Computed values

## monoclinic CaSnZnCdO4 (Pm)
MACE-MPA-0 (machine-learned potential) results
ΔEf: -1.7 eV per atom

## Ti2Au2C (R-3m)
mBEEF results
remark: doubtful: it includes the strain energy of another functional's geometry
ΔEf: -0.6 eV per atom

## hexagonal Ta3V3SiGe2 (P-62m)
mBEEF results
ΔEf: -0.5 eV per atom

## tetragonal intermetallic PtAu5Ag4 (P4/mmm)
PET-OMat-S (machine-learned potential) results
ΔEf: -0.1 eV per atom

## Bi6TeO12 (R-3)
r2SCAN+D3(BJ)-ATM results
ΔEf: -1.3 eV per atom

## orthorhombic silver niobium selenide AgNbSe3 (Cmcm)
r2SCAN+SOC results
remark: doubtful: it includes the strain energy of another functional's geometry
ΔEf: -0.6 eV per atom

## monoclinic intermetallic Fe3Co8Pd2 (C2/m)
SCAN+rVV10 results
remark: doubtful: it includes the strain energy of another functional's geometry
ΔEf: 0.0 eV per atom

## cubic lithium zinc silicide Li2ZnSi (F-43m)
r²SCAN results
remark: doubtful: it includes the strain energy of another functional's geometry
ΔEf: -0.3 eV per atom

## monoclinic intermetallic CoNiCu2 (C2/m)
GGA-PBEsol results
ΔEf: 0.1 eV per atom

## monoclinic Pb5SSe2Te2 (C2/m)
PET-MAD-S 1.6 (machine-learned potential) results
ΔEf: -0.6 eV per atom

## monoclinic intermetallic Hf2Ta3 (C2/m)
GGA-PBEsol results
ΔEf: 0.1 eV per atom

## orthorhombic intermetallic Nb3V2Ru3 (Amm2)
r²SCAN results
ΔEf: -0.3 eV per atom